Simulation summary

According to LAK, the (100) surface of orthorhombic PbCl2 (15.1 Å film) has a conduction band minimum below the vacuum level of 2.6 eV.